Computed values

1. low-cristobalite SiO2(101) carrying 4.9 single (Q³) SiOH groups per 100 Å², reaction O-Sn(NMe2)3* + H2 → O-SnH(NMe2)2* + HNMe2 (co-reactant's ligand exchange; following O-H* + Sn(NMe2)4 → O-Sn(NMe2)3* + HNMe2; the grafted Sn is bonded to one O of the surface), 1.63 nm² surface cell: rev-vdW-DF2//r²SCAN+rVV10 (remark: not checked against measurements) adsorption energy E_ads of the reactant (negative = exothermic) -0.10 eV, energy of the separated products relative to the separated reactants 0.01 eV, reaction energy from isolated reactants to adsorbed products (before desorption) -0.56 eV, desorption energy E_des of the gaseous product 0.56 eV
2. dimer-reconstructed Ge(100)-(2×1) surface with each dimer atom capped by one I, etch step (*Ge)2(*GeI)GeI + HF(g) → (*Ge)2(*GeI)GeF + HI(g) (HF replacing I), surface unit cell of 1.28 nm²: r²SCAN+rVV10 (remark: not checked against measurements) E_ads before reaction (negative = bound) -0.23 eV, net reaction energy including product desorption, relative to the separated reactants 0.47 eV, reaction energy from the separated reactants to the adsorbed products, before desorption 0.13 eV, desorption energy (E_des) of the gas-phase product 0.34 eV
3. Si(100)-(2×1) with 0.5 ML OH and 0.5 ML H, one of each per dimer, every OH on the same side of the dimer row, reaction O-H* + Sn(NMe2)4 → O-Sn(NMe2)3* + HNMe2 (first ligand exchange), surface cell area 1.18 nm²: r²SCAN+rVV10 (remark: not checked against measurements) E_ads before reaction (negative = bound) -1.25 eV, overall reaction energy, from separated reactants to separated products -1.31 eV, reaction energy from separated reactants to adsorbed products, before desorption -1.90 eV, E_des of the gaseous product 0.59 eV
4. β-Si3N4 (0001) slab, Si-H coverage 6.0 nm⁻² and NH coverage 6.0 nm⁻², etch step (*N)2(*NH)SiH + H2O(g) → (*N)2SiH(OH)···*NH2 (H2O adding across the Si-N back bond (to *NH)), 1.50 nm² supercell: HSE06-D3(BJ)//r²SCAN+rVV10 (remark: not checked against measurements) adsorption energy E_ads before reaction (negative = exothermic) -0.38 eV, energy of the product state with respect to the non-interacting reactants 0.57 eV